[rev-vdW-DF2] breakdown of CH₂C(C)O already adsorbed on ruthenium (101̄5) into CH₂CO* and adsorbed C (remark: this method missed its lab check): forward activation barrier from the adsorbed reactant = 1.49 eV